Computed values

- Si(001)-(2×1), bare except at the reaction site, reaction Cl* + H* → HCl(g) (recombinative desorption) at neighbouring atoms of two dimers in one row (Si-Cl and Si-H), slab model with a 2.36 nm² lateral cell: RPBE//r2SCAN+rVV10 (remark: r2SCAN+rVV10 missed its lab check on barriers; no saddle was found) activation barrier 2.03 eV
- otherwise H-covered Si(001)-2×1, with its top layer of Ge, reaction Cl* + H* → HCl(g) (recombinative desorption) at the two atoms of one dimer (Ge-Cl and Ge-H), 2.36 nm² cell: rev-vdW-DF2//r2SCAN+rVV10 (remark: r2SCAN+rVV10 missed its lab check on barriers; no saddle was found) activation barrier 1.87 eV
- β-phase Si<sub>3</sub>N<sub>4</sub>(0001) at coverages of 6.0 NH<sub>2</sub> nm⁻² and 6.0 NH nm⁻², reaction N-H* + SiH2Cl2 → N-SiHCl2* + H2 (first ligand exchange), simulation box cross-sectional area: 1.50 nm2: rev-vdW-DF2//r2SCAN+rVV10 (remark: r2SCAN+rVV10 missed its lab check on barriers; other bonds change too) activation barrier (from the adsorbed state) 1.15 eV, transition-state energy (relative to the separated reactants) 0.65 eV, reverse barrier (from the adsorbed products) 1.72 eV, overall barrier (largest rise from any state to a later one, desorption included) 1.15 eV
- amorphous SiO2 with 4.1 OH per nm², reaction O-H* + PCl3 → O-PCl2* + HCl, 1.45 nm² cell: r2SCAN+rVV10 (remark: this method missed its lab check on barriers; one patch of a glass that a learned potential made; the slab has a lower form) activation barrier (from the adsorbed state) 1.42 eV, transition-state energy (relative to the separated reactants) 0.79 eV